Calculated properties

We ran ωB97M-V/C-PCM//B3LYP-D4 on Ga-O bond breaking by H₃PO₄(aq) in Ga₂O₃ modeled as a Ga(OH)F(H₂O)-OGa(OH)₂(H₂O) cluster (plus 3 explicit H2O, etchant conc. 1 M, route beginning with attachment of the incoming group to the metal) (remark: this method missed its lab check; includes the metal's uptake of water; the metal may hold too few waters; forms with a further bridge, which can be much lower, were left out) and found that its Gibbs free energy of the reactant complex relative to the separated reactants at 25 °C is -66.3 kJ mol⁻¹, its Gibbs free energy change at 25 °C from the separated reactants to transition state 1 (Ga-O bond-forming step) is -32.7 kJ mol⁻¹, its free energy at 25 °C of the intermediate with the bond unbroken and a new non-aqua ligand on the metal centre, relative to the isolated reactants is -87.6 kJ mol⁻¹, its Gibbs free energy of TS2 (Ga–O bond cleavage) relative to the separated reactants at 25 °C is -22.2 kJ mol⁻¹ and its G_rel of the product complex (25 °C, reference: infinitely separated reactants) is -73.8 kJ mol⁻¹.

We ran ωB97M-V/SMD//B3LYP-D4 on Si–Si bond scission in SiH₂F-SiH₃ (Si cluster model) by aqueous F⁻ in the presence of NH₄⁺ (associative mechanism, 3 additional explicit waters, preformed etchant complex at 1 mol/L) (remark: this method missed its lab check) and found that its Gibbs free energy of the reactant complex relative to the separated reactants at 25 °C is 23.4 kJ mol⁻¹, its free-energy difference at 25 °C (first intermediate, an adduct, minus separated reactants) is -2.2 kJ mol⁻¹, its Gibbs energy of the second transition state relative to the separated reactants (Si-O forms and Si-Si breaks, 25 °C) is 61.9 kJ/mol, its ΔG(IM2) relative to isolated reactants (bond cleaved, new group on central atom, T = 25 °C) is 47.4 kJ mol⁻¹, its relative free energy of TS3 (2 H transfers, 25 °C, isolated reactants = 0) is 56.8 kJ mol⁻¹ and its G_rel of the product complex (25 °C, reference: infinitely separated reactants) is -109.2 kJ mol⁻¹.